Calculated properties

HSE06 run on monoclinic YAl3N4 [Cm, no. 8], substitutional Ni on the Y site (Ni(Y)), ordered alloy (remark: less sure for a partly filled d or f shell; a charge may not be stable; the carriers may be the host's own; the host's gap may be too narrow; this method missed its lab check) finished: charge-state transition level (3+/4+) referenced to the VBM = 0.12 eV, charge-state transition level (3+/4+) under the CBM = 3.62 eV, charge-state transition level (1+/3+) referenced to the VBM = 0.24 eV, charge-state transition level (1+/3+) under the CBM = 3.50 eV
r2SCAN run on polar o-phase of HfO2 (Pca2₁), stress-free, uniform polarization reversal through the tetragonal structure (remark: the same calculation in r2SCAN+rVV10 missed its lab check; real films switch at far lower fields) finished: intrinsic E_c from the steepest slope of the path (forward) = 19.2 MV/cm, E_c (intrinsic, max. path slope, backward) = 19.4 MV/cm
r2SCAN+rVV10//rev-vdW-DF2 run on surface reaction AlH2F* → AlH2* + F* on the Al-terminated γ-TiAl(110) surface (remark: this method puts whole depositions too far uphill; a bond is so stretched that an adsorbate may be little more than its pieces; the slab's lower magnetic state isn't used) finished: ΔE of reaction with adsorbates at infinite separation = 0.53 eV
r2SCAN run on cubic copper [Fm-3m, no. 225], under (110)[1-10] shear, all other stress components relaxed finished: shear-induced dilatation at 15.8% shear strain = 0.3 %, shear-induced dilatation at 17.5% shear strain = 0.3 %
HSE06 on r2SCAN geometries run on low-density amorphous InGaZnO4 (5.24 g/cm³), Ga atom (bonded to 4 O; 3.15 Å from the defect) at an O vacancy (charge +2; the missing O was bonded to 1 In and 2 Zn; nearest metals Zn at 2.2 Å, In at 2.4 Å, Zn at 3.0 Å, Ga at 3.1 Å and Ga at 3.2 Å) (remark: such values missed their lab check; a learned potential made the glass) finished: ⁷¹Ga NMR quadrupolar coupling parameter C_Q = -18.5 MHz
harmonic transition-state theory on r2SCAN+rVV10//rev-vdW-DF2 run on splitting of CCC(C)O* into co-products CCO* and C2* on the (110) face of molybdenum (remark: the same calculation in rev-vdW-DF2 missed its lab check on barriers) finished: log10 of the forward rate coefficient in s⁻¹ at 200 °C = 7.9, log10 of the forward rate coefficient in s⁻¹ at 300 °C = 9.0, log10 of the forward rate coefficient in s⁻¹ at 400 °C = 9.8, log10 of the reverse rate constant in s⁻¹ at 300 °C, per site at unit coverages = 0.6
ωB97M-V//ωB97X-D3(BJ) run on dissociation of gaseous HfCl4(NH3)⁻ into HfCl4⁻ and NH3 (remark: not checked against measurements) finished: dissociation energy at 0 K = 0.59 eV
r2SCAN+rVV10 run on scandium and tantalum co-doped ZrO2, monoclinic P21/c polymorph, 6.25% and 6.25% of cation sites respectively, fully relaxed, single Zr28Sc2Ta2O64 SQS (remark: not checked against measurements) finished: total energy difference with respect to the polar Pca2_1 polymorph = -35.4 meV per formula unit
B2GP-PLYP-D3(BJ)//ωB97X-D3(BJ) run on gaseous LaH3, name: lanthanum trihydride (remark: not checked against measurements) finished: vertical ionisation energy (VIE) = 8.99 eV, AIE (cation rearranges) = 6.43 eV, vertical first electron affinity = 0.72 eV, adiabatic electron affinity (AEA) = 0.81 eV, anion vertical electron detachment energy (VEDE) = 0.88 eV
r2SCAN run on Si dangling bond back-bonded to three O atoms near the SiO2/Si(110) interface, 4.3 Å into the amorphous SiO2 from interface 2, total charge 0, reaction: Si• + H2 → Si-H + H (remark: one path at one site in one model; the reactants have a lower arrangement; the products have a lower arrangement; the same calculation in HSE06 missed its lab check) finished: energy of the final state relative to the initial state = 0.18 eV
r2SCAN run on amorphous InGaZnO_x (In/Ga/Zn molar ratio 1/1/4), Zn atom (bonded to 4 O; 3.86 Å from the defect) at an O vacancy holding two H (charge 0; as two H on metals; the missing O was bonded to 1 In and 3 Zn; nearest metals Zn at 1.9 Å, Zn at 2.1 Å, Zn at 2.3 Å, In at 2.6 Å and Zn at 3.1 Å) (remark: such values missed their lab check; a learned potential made the glass) finished: C_Q(⁶⁷Zn) = -23.8 MHz, quadrupolar asymmetry = 0.83
r2SCAN run on In2O3 in the amorphous state, O atom (bonded to 3 In at 2.02 to 2.09 Å), defect-free quenched configuration #3 (remark: such values missed their lab check; a learned potential made the glass) finished: C_Q (e²qQ/h) of ¹⁷O = 5.14 MHz, quadrupolar asymmetry = 0.32
HSE06 run on low quartz (silicon(IV) oxide), C–H defect pair (C(O)–H(i)), ground-state configuration in each charge state (remark: the supercell may bias an open shell's anisotropy; not checked against measurements) finished: hydrostatic strain-induced shift in formation energy for charge state q = 0 at ΔV/V = -1.5% = 33 meV, hydrostatic strain-induced shift in formation energy for charge state q = 0 at ΔV/V = +1.5% = -30 meV, formation enthalpy change of the defect in charge state 0 with -2% equibiaxial strain in the (001) plane = 88 meV, formation enthalpy change of the defect in charge state 0 with +2% equibiaxial strain in the (001) plane = -73 meV, strain-induced shift in formation energy for the lowest-energy defect orientation, uniaxial stress along [100], -1% strain, q = 0 = 6 meV, strain-induced shift in formation energy for the lowest-energy defect orientation, uniaxial stress along [100], +1% strain, q = 0 = -40 meV
HSE06 run on diamond cubic Si [Fd-3m], Y on Si's site (remark: not checked against measurements) finished: most positive stable charge state = 1 e, lower limit of the stable charge states = -1 e
PBEsol run on w-Al0.75Sc0.25N:La with La at 12.5% of cation sites, σ = 0, monodomain, single SQS configuration, Al30Sc12La6N48 (remark: not checked against measurements) finished: piezoelectric coefficient e33 = 2.36 C/m², piezoelectric coefficient e31 = -0.76 C/m², piezoelectric coefficient e15 = -0.47 C/m², effective e31 of a clamped film = -2.12 C/m²
harmonic transition-state theory on r2SCAN+rVV10//rev-vdW-DF2 run on the reaction CHNH* → CNH* + H* on Ru(0001) (remark: the same calculation in rev-vdW-DF2 missed its lab check on barriers) finished: log10 of the forward rate coefficient in s⁻¹ at 200 °C = 7.4, log10 of the forward rate coefficient in s⁻¹ at 300 °C = 8.5, log10 of the forward rate coefficient in s⁻¹ at 400 °C = 9.3, log10 of the reverse rate constant in s⁻¹ at 300 °C, per site at unit coverages = 6.5
LAK with a full core hole on r2SCAN geometries run on amorphous InGaZnO_x (In/Ga/Zn molar ratio 2/1/1), O atom (neighbours Zn at 1.93 Å (which has 4 O), In at 2.09 Å (4 O), In at 2.29 Å (5 O), Zn at 2.42 Å (5 O); 2.71 Å from the defect) at an O vacancy (charge +2; the missing O was bonded to 2 In and 1 Ga; nearest metals In at 2.2 Å, Ga at 2.7 Å, Zn at 2.7 Å, In at 2.7 Å and Zn at 3.0 Å) (remark: such values missed their lab check; a learned potential made the glass) finished: change in oxygen K-edge X-ray absorption onset energy from that of the same atom without the defect = -1.23 eV, O K-edge XAS centroid shift vs. the same atom in the defect-free structure = 0.01 eV
r2SCAN-D4/SMD//B3LYP-D4 with no outer waters run on the aqueous conversion of [Ga(C2H8N2)(OH)(H2O)3]²⁺ (octahedral, singlet, ligand bound by 2 amine N) to [Ga(C2H8N2)(OH)(H2O)2]²⁺ (trigonal bipyramidal, singlet, ligand bound by 2 amine N), balanced by liquid water; ligand, in any protonation state: ethylenediamine (remark: not checked against measurements) finished: standard Gibbs energy difference (products − reactants) at 25 °C = 16.4 kJ/mol
r2SCAN run on amorphous In-Zn oxide (In:Zn = 1:1), O atom (bonded to 3 In and 1 Zn; 3.41 Å from the defect) at an O vacancy holding one H (charge -1; as H on metal; the missing O was bonded to 2 In and 1 Zn; nearest metals In at 1.6 Å, In at 1.8 Å, Zn at 2.3 Å, In at 3.2 Å and In at 3.3 Å) (remark: not checked against measurements; a learned potential made the glass; the structure isn't a minimum in HSE06; it may ionize in a larger cell; metals trap two of the electrons, and in HSE06 such forms are almost never as stable as charge +1; without the cell's charged background, about 0.2 eV higher per unit of positive charge; with the core hole its sign may differ) finished: ΔE_B(O 1s, initial state) with respect to the pristine-film O average = -0.06 eV, change in the atom's initial-state O 1s binding energy on introducing the defect = -0.02 eV
r2SCAN+rVV10 run on magnesium-doped HfO2 in the polar Pca2_1 phase, Mg on 3.12% of cation sites with compensating V_O on 1.56% of O sites, (111) thin film under +3% epitaxial strain, equal biaxial, one Hf31MgO63 SQS supercell, single-domain, Cartesian 1 along the longest lattice vector of the polar cell, 3 along +P with fluorite as the zero of polarization (remark: not checked against measurements) finished: piezoelectric coefficient e31 = -3.04 C/m², piezoelectric coefficient e32 = -1.90 C/m², piezoelectric coefficient e15 = -0.46 C/m², piezoelectric coefficient e24 = 0.72 C/m²
DD-PBE0 run on single N-for-O substitution in an amorphous oxide with cation composition In:Ga:Zn = 2:1:2, oxygen position formerly bound to zinc (2.01 Å) and indium (2.08, 2.19, 2.24 Å), electron chemical potential at the CBM, atomic references ½N2 and ½O2 (remark: a learned potential made the glass; not checked against measurements, and a related check on crystals missed; one site in one model) finished: defect formation energy E^f[X^q] for q = +1 = 5.45 eV, defect formation energy E^f[X^q] for q = -1 = 3.40 eV
PBE0-D3(BJ)//ωB97X-D3(BJ) run on loss of I⁻ from CrI2 on gas-phase electron attachment to leave neutral CrI (remark: not checked against measurements) finished: thermodynamic threshold (T = 0 K) = -0.53 eV
CCSD(T) with measured sublimation enthalpies and rev-vdW-DF2's formation energy of the solid run on reaction Ta(CH3)3Cl2(g) + 5 Al(CH3)3(g) → Al3Ta(s) + 3/2 Al(CH3)2Cl(g) + 1/2 AlCl(g) + 15 CH3(g) finished: Δ_rH(298 K) = 23.26 eV
PBEsol on r2SCAN geometries run on tetragonal copper dialuminide [I4/mcm, no. 140], Ga diffusing by the vacancy mechanism, substituting for Al, as a complex with a vacant Al site (remark: not checked against measurements) finished: vacancy–solute binding energy, positive for attraction = 0.07 eV